First-principles data

With r2SCAN, we obtain for Sr₂InO₃Cl (P4/nmm) (keeping the Ba₂InO₃Cl lattice) (remark: without LO-TO splitting) a highest phonon wavenumber at q = 0 (without LO–TO splitting) of 620 cm-1.